With RPBE, we obtain for fcc copper(111) / fcc iridium(111) (listed from the bottom up, matched at 16:13 surface cells, strained by up to 1.6%, each crystal's close-packed rows turned from the last one's by 14°) (remark: the same calculation in r2SCAN missed its lab check; an idealized interface) a work of adhesion (between the lower Cu and the upper Ir) of 2.73 J/m².
With r²SCAN, we obtain for germanium-doped 4H-SiC (P6_3mc) with [Ge_C] = 3.8×10²⁰ cm⁻³ (0.781% of that sublattice) (periodic array of neutral dopants, site beside 4 Si (quasi-cubic), at the undoped r2SCAN lattice, site symmetry 3m, no spin-orbit coupling) (remark: not checked against measurements; another form is close in energy, and other methods may prefer it; the valence band edge is ill-defined) a shift on doping of the lowest level into which the valence band edge splits of -0.069 eV, a spectral weight of the lowest level into which the valence band edge splits of 75 %, a shift on doping of the second-lowest level into which the valence band edge splits of 0.417 eV and a spectral weight of the second-lowest level into which the valence band edge splits of 20 %.
With ωB97M-V//ωB97X-D3(BJ), we obtain for the formation of S⁺ and CoS by cleavage of the rearranged molecular ion CoS2⁺ in the gas phase (remark: not checked against measurements; a ground state's spin is unsure) a dissociation energy at 0 K of 6.08 eV.
With RPBE ΔSCF on r2SCAN+rVV10 geometries, we obtain for a C atom (bonded to 2 O and C) of intact adsorbed EtCOOH on bare TiN(100) surface (coverage 0.86 per nm²) (remark: not checked against measurements; at best metastable, as a reacted form is lower) a core-level C 1s binding-energy shift (relative to C bonded to 2 O and C in gaseous EtCOOH, after adding the adsorbate-free surface's work function) of -4.58 eV.
Calculations on the gas-phase reaction SiI4 → SiI3 + I with a collision-limit estimate on r2SCAN-D4//PBE0-D3(BJ) with Lindemann falloff (remark: not checked against measurements) yield a log10 of an upper bound on the rate constant in s⁻¹ (300 °C, in 100 Pa of N2) of -7.5.
With rev-vdW-DF2, we obtain for the CoSi (3 0 1) surface in P213, cubic (outer planes as cut: Co/Co/Co/Si at depths of 0.0/0.1/0.3/0.6 Å) (remark: not checked against measurements) a work function of 4.63 eV. When CoSi (P213) is measured, the work function is 4.87 eV (polycrystal).
Calculations on Cu on Ga's site in wurtzite GaN in P63mc (charge 0, spin 1, about Cs symmetry, nucleus: Ga with 4 N at 1.94 to 1.96 Å, 3.18 Å from the atom with the most spin) with r2SCAN on HSE06 geometries yield a quadrupole coupling eQVzz/h of ⁶⁹Ga of 5.32 MHz and a net spin on the atom (in its Voronoi cell) of 0.003 electrons.
Calculations on LuRu in Pm-3m, cubic with RPBE + Boltzmann transport (remark: the same calculation in r2SCAN missed its lab check) yield a phonon-limited resistivity at 295 K of 9.64 μΩ cm, a phonon-limited resistivity at 373 K of 12.0 μΩ cm and a phonon-limited resistivity at 673 K of 19.7 μΩ cm.
With PBEsol (partly with r2SCAN force constants) + T-matrix and Boltzmann transport, we obtain for a substitutional B impurity at the C site (B_C) in 4H-SiC (4H polytype, quasi-cubic (k) C site, neutral, 1 unpaired electron, averaged over directions) (remark: the same calculation in r2SCAN missed its lab check; leaves out scattering by the defect's spin or reorientation; rough, as its electronic state depends on the k-points; the force constants are rough; sensitive to a small gap between the defect's levels) a lattice thermal conductivity at 300 K (1e17 defects/cm³) of 425 W/(m K), a lattice thermal conductivity at 300 K (1e18 defects/cm³) of 420 W/(m K), a lattice thermal conductivity at 300 K (1e19 defects/cm³) of 380 W/(m K) and a lattice thermal conductivity at 300 K (1e20 defects/cm³) of 233 W/(m K).
With r²SCAN, we obtain for a Ga atom (bonded to 4 O; 2.65 Å from the defect) at an O vacancy (charge +2; the missing O was bonded to 2 Ga and 1 Zn; nearest metals Zn at 1.9 Å, Ga at 2.1 Å, Ga at 2.7 Å, In at 3.6 Å and Ga at 3.8 Å) in amorphous InGaZnO4 (a-InGaZnO4) (remark: not checked against measurements; a learned potential made the glass; includes a lasting rearrangement of the glass; without the cell's charged background, about 0.2 eV higher per unit of positive charge; with the core hole its sign may differ) an initial-state Ga 1s binding-energy shift (relative to its element's mean in the defect-free film) of -0.39 eV and an initial-state Ga 1s binding-energy shift (relative to the same atom without the defect) of -0.31 eV.
Calculations on a short-circuited TaC(111)/Al0.67Sc0.33N(0001)/TaC(111) capacitor with a wurtzite film and C-terminated electrodes (8 cation planes thick, ordered alloy with zigzag chains of the rarer cation, rock-salt TaC strained to fit the film, abrupt single-domain model) with PBEsol in Quantum ESPRESSO on r2SCAN+rVV10 geometries (remark: the same calculation in HSE06 missed its lab check) yield an electron barrier (interface that the polarization points away from) of 1.47 eV, an electron barrier (interface that the polarization points toward) of 1.85 eV, a hole barrier (interface that the polarization points away from) of 1.42 eV and a hole barrier (interface that the polarization points toward) of 1.04 eV.
Calculations on a substitutional W dopant (W_C) in cubic diamond (C) (in its lowest form at each charge) with HSE yield a transition level above the valence band top at a hydrostatic volume change of -1.5% (0/-1) of 4.285 eV, a transition level above the valence band top at a hydrostatic volume change of +1.5% (0/-1) of 4.263 eV, a transition level above the valence band top at -2% biaxial strain in the (001) plane in the most favourable orientation (0/-1) of 4.022 eV, a transition level above the valence band top at +2% biaxial strain in the (001) plane in the most favourable orientation (0/-1) of 3.893 eV, a transition level above the valence band top at -1% strain under uniaxial stress along [110] in the most favourable orientation (0/-1) of 4.196 eV and a transition level above the valence band top at +1% strain under uniaxial stress along [110] in the most favourable orientation (0/-1) of 4.185 eV.
Calculations on a full inhibitor layer of acetone (bound by acetone → C3H5O* + ½ H2) on bare Ru(0001) (1.57 nm² cell, 4.4 molecules per nm²) with RPBE//r2SCAN+rVV10 (remark: r2SCAN+rVV10 missed its lab check on layers' densities and losses) yield a mean reaction energy per molecule of 0.50 eV and a reaction energy of putting back the most weakly held molecule of 1.04 eV.
With r2SCAN-D4//PBE0-D3(BJ), we obtain for gaseous [NiBr2]2 (remark: a ground state's spin is unsure) an energy of the quintet relative to the singlet of 3.4 kJ/mol.
Calculations on the gas-phase ion-pair dissociation e⁻ + NbCl4(NCO) → NbCl3(NCO)⁺ + Cl⁻ + e⁻ with ωB97M-V//ωB97X-D3(BJ) (remark: not checked against measurements) yield a thermochemical threshold energy at 0 K of 6.92 eV.
With rev-vdW-DF2, we obtain for Al(CH3)2Cp adsorbed on Al/Ni-terminated NiAl(110) a zero-point energy change on adsorption of -0.04 eV, a net Bader charge on the adsorbate of -0.72 e, a work function change on adsorption (one adsorbate per 0.94 nm²) of -0.60 eV and a highest harmonic wavenumber of the adsorbate of 3082 cm-1.